Calculated properties

Calculations on monoclinic Tl3BSe3 (P21/m) with r2SCAN yield a magnetic moment of 0.00 μB per atom.
Calculations on β-Co2SiO4 (110) with r2SCAN yield a surface energy of 1.23 J/m².
Calculations on orthorhombic CuHf2Ge4 (Cmcm) with r2SCAN yield a mean energy of a set of vacancies of 1.04 eV.
Calculations on orthorhombic ZnNd2Si3 (Imm2) with r2SCAN yield a formation energy of -0.76 eV per atom.
Calculations on argon in an interstitial position in tetragonal Ru2MgO6 (P42/mnm) with r2SCAN yield a binding energy of one added Ar atom of -6.18 eV, a volume that one added Ar atom takes up of 15.8 Å³ and a change of the cell's net moment with one Ar atom added of 0.00 μB.
With RPBE, we obtain for orthorhombic GaCo3Mn2 (001) (Immm) (remark: on (001), next to Co, Ga and Mn) an energy of N2's fragments side by side in RPBE of -0.33 eV.
Calculations on Ti6C3O2 (C2/m) with r2SCAN yield a formation energy of -1.68 eV per atom.
Calculations on tetragonal Al4RhDy2Si2 (I4/mmm) with derived from r²SCAN, and from the RPA on the lowest face (on RPBE's orbitals, with r²SCAN's relaxation) yield a ratio of shear modulus times atomic spacing to surface energy by the RPA of 14.0.
With DD-RSH-CAM with spin-orbit coupling, we obtain for tetragonal MgAg2GeS4 (I-4) a theoretical excess of the least direct gap over the band gap by DD-RSH-CAM of 0.00 eV.
Calculations on tetragonal Sn16VCa47O16 (I4/mmm) with r2SCAN (remark: the magnetic order is undecided) yield a magnetic moment of 0.00 μB per atom.
Calculations on tetragonal Ga3RhLa (I4mm) with r2SCAN yield a magnetic moment of 0.00 μB per atom.
With PBEsol, we obtain for hexagonal Ni3BaSi2 (P63/mmc) a formation energy of -0.54 eV per atom.
With derived from a search for surface states (r²SCAN), we obtain for monoclinic CaGe4O9 (C2) (remark: may differ on a face or cut of like energy) a share of the crystal's semilocal gap that the face keeps of 73 %.
Calculations on CdIn4As4Se (R3m) with HSE06+D3 yield a formation energy of -0.36 eV per atom.
With r2SCAN, we obtain for tetragonal ZnCa2Si2O7 (P-421m) (element: O, face: (0 0 1)) an energy of a vacancy of O in a face of 5.14 eV.
Calculations on cubic Gd3Sb5O12 (I-43m) with r2SCAN (remark: the magnetic order is undecided) yield a largest atomic moment of 6.86 μB, a magnetisation of 0.25 T and a lead of parallel spins over the best other order of -1 meV per magnetic atom.
Calculations on tetragonal CuZr4Ge (332) (I422) with r2SCAN yield a surface energy of 1.84 J/m².
Calculations on a bismuth-on-gallium substitution in monoclinic Ga4BaO7 (C2/c) with the study of a defect in HSE06 (with r²SCAN's lattice and size correction) yield a defect's donor level by HSE06, below the conduction-band bottom of 3.31 eV and a defect's deepest level by HSE06, from the nearer band edge of 0.99 eV.
Calculations on triclinic CrVP4O14 (P1) with r²SCAN+U+rVV10 yield a formation energy of -2.36 eV per atom.
With r2SCAN, we obtain for V3Ru4Si (R-3m) a shear modulus of 122 GPa and a Young's modulus of 319 GPa.
With r2SCAN, we obtain for rhombohedral GaMg2SbO6 (R3) a magnetic moment of 0.00 μB per atom.
Calculations on orthorhombic AuHf3N (011) (Cmcm) with r2SCAN yield a surface energy of 2.04 J/m².
With DD-r²SCANH with spin-orbit coupling, we obtain for monoclinic YS2 (C2/m) an excess of the least direct gap over the band gap by DD-r2SCANH of 0.26 eV.
Calculations on A15 V3As (210) with PBEsol yield a work function of 4.32 eV.